At the rev-vdW-DF2 level, BiN$_{2}$F$_{5}$ [No. 71] shows a formation energy per atom of -1.37 eV atom⁻¹. According to r2SCAN-L, Pt$_{6}$CoMo [No. 123] (remark: not the ground state; doubtful: it includes the strain energy of another functional's geometry) has a formation energy per atom of -0.11 eV atom⁻¹. At the r²SCAN level, CdMg$_{2}$Li$_{9}$O$_{3}$ [No. 164] shows a formation energy per atom of -0.85 eV atom⁻¹. At the mBEEF level, RuCo$_{3}$Ir [No. 160] (remark: doubtful: it includes the strain energy of another functional's geometry) shows a formation energy per atom of 0.08 eV atom⁻¹. At the PBEsol level, FeMnNi$_{2}$ [No. 47] (remark: doubtful) shows a formation energy per atom of -0.05 eV atom⁻¹. At the r²SCAN level, AuFe [No. 166] shows a formation energy per atom of 0.22 eV atom⁻¹. At the PBEsol level, K$_{4}$RbCsBr$_{6}$ [No. 12] shows a formation energy per atom of -1.85 eV atom⁻¹. At the PET-OMAD-S+D3(BJ) (machine-learned potential) level, AgCuHgSiS4 [I-4] shows a formation energy per atom of -0.45 eV atom⁻¹. According to PET-OMAD-S (machine-learned potential), Al$_{3}$Ga$_{2}$N$_{4}$P [No. 119] has a formation energy per atom of -0.95 eV atom⁻¹. According to r²SCAN, Al$_{4}$PtRu$_{3}$ [No. 47] has a formation energy per atom of -0.89 eV atom⁻¹. According to PBEsol, Mn2Ti3GaS8 [R-3m] (remark: not the ground state) has a formation energy per atom of -1.05 eV atom⁻¹. According to mBEEF, K2ThF6 [P-62m] (remark: doubtful: it includes the strain energy of another functional's geometry) has a formation energy per atom of -3.85 eV atom⁻¹.